Simulation summary

Q: What does r²SCAN+rVV10 give for MoSi$_{2}$(110)/RbHoS$_{2}$(0001), fit 2?
A: The closest atomic contact across the interface is 3.53 angstrom and the interface dipole barrier is 2.43 eV.

Task: estimate the r²SCAN+rVV10 result for TaN(11$\bar{2}$0) (P$\bar{6}$m2)/rhombohedral Al$_{2}$O$_{3}$(01$\bar{1}$2).
Answer: closest atomic contact across the interface 2.03 angstrom and interface dipole barrier 1.04 eV

Q: What does r²SCAN+rVV10 give for Ta$_{2}$C(0001)/B$_{6}$As(01$\bar{1}$2)?
A: The closest atomic contact across the interface is 2.35 angstrom and the interface dipole barrier is 0.826 eV.

Q: What does r²SCAN+rVV10 give for HfH$_{2}$(101)/perovskite CaSnO$_{3}$(010)?
A: The closest atomic contact across the interface is 1.93 angstrom and the interface dipole barrier is -0.0691 eV.

Q: What does r²SCAN+rVV10 give for I4/mmm MoSi2(001) on Pnma Ca3AsN(001), fit 2?
A: The closest atomic contact across the interface is 2.70 angstrom and the interface dipole barrier is 2.45 eV.

Task: estimate the r²SCAN+rVV10 result for CrSb(10$\bar{1}$1)/hexagonal BN(0001).
Answer: closest atomic contact across the interface 2.32 angstrom and interface dipole barrier 0.805 eV

Task: estimate the r²SCAN+rVV10 result for Pm-3m HoMg(110) on Pmc21 AlGaN2(100) [wurtzite (11-20)], fit 2.
Answer: closest atomic contact across the interface 2.22 angstrom and interface dipole barrier -0.693 eV

Task: estimate the r²SCAN+rVV10 result for Al(100)/cubic PbTiO$_{3}$(100).
Answer: closest atomic contact across the interface 1.89 angstrom and interface dipole barrier 0.496 eV